First-principles data

When a neutral Au-on-Y antisite (4-fold site) in Y5Rh2Au (Fmmm) (32-atom cell) is calculated with r2SCAN, the near-Fermi-level density of states (DOS, window half-width ≈ 0.4 eV) is 0.778 states/eV per atom.

We ran HSE06 on HfPtAl (P-62c) and found that its near-Fermi-level density of states (DOS, window half-width ≈ 0.4 eV) is 0.282 states/eV per atom.

When the point defect V<sub>N</sub>[0] (next to 6 Ta) in Ta<sub>3</sub>Nb<sub>2</sub>C<sub>2</sub>N<sub>3</sub> (P3m1) (40-atom cell) is calculated with LDA, the near-Fermi-level density of states (DOS, window half-width ≈ 0.4 eV) is 0.435 states/eV per atom.

When the point defect Ni<sub>Y</sub>[0] in Y<sub>2</sub>Ir<sub>3</sub>NiAl<sub>4</sub> (P-4m2) (30-atom cell) is calculated with r2SCAN+rVV10, the near-Fermi-level density of states (DOS, window half-width ≈ 0.4 eV) is 0.491 states/eV per atom.

We ran r2SCAN on Mg<sub>3</sub>Zn<sub>8</sub>Ga (Cm) and found that its near-Fermi-level density of states (DOS, window half-width ≈ 0.4 eV) is 0.264 states/eV per atom.

When the point defect V<sub>Au</sub>[0] (site 4 of 5) in Au<sub>12</sub>Cu<sub>3</sub>Zn (P4/mmm) (32-atom cell) is calculated with r2SCAN, the near-Fermi-level density of states (DOS, window half-width ≈ 0.4 eV) is 0.282 states/eV per atom.

When TaVCo (Ima2) is calculated with SOGGA11, the near-Fermi-level density of states (DOS, window half-width ≈ 0.4 eV) is 1.223 states/eV per atom and the ΔH<sub>mix</sub> relative to Ta<sub>2</sub>Co (I4/mcm) and V<sub>2</sub>Co (I4/mcm) is 18.73 meV per atom.

We ran r2SCAN on Ti<sub>3</sub>InS<sub>6</sub> (P-3m1) and found that its near-Fermi-level density of states (DOS, window half-width ≈ 0.4 eV) is 0.372 states/eV per atom.

We ran PBEsol on Se substituting for Te (4-fold site) in Zr4BTe4 (C2/m) (1 in 12) and found that its near-Fermi-level density of states (DOS, window half-width ≈ 0.4 eV) is 0.367 states/eV per atom.

We ran AM05 on Y<sub>4</sub>AsSe<sub>3</sub> (Pm-3m) and found that its near-Fermi-level density of states (DOS, window half-width ≈ 0.4 eV) is 0.453 states/eV per atom.

We ran HSE06 on Ru5Rh7 (P2/m) and found that its near-Fermi-level density of states (DOS, window half-width ≈ 0.4 eV) is 0.764 states/eV per atom.

We ran PBEsol on the point defect V<sub>Zn</sub>[0] in Ag<sub>2</sub>ZnGeTe<sub>4</sub> (I-42m) (32-atom cell) and found that its near-Fermi-level density of states (DOS, window half-width ≈ 0.4 eV) is 0.386 states/eV per atom.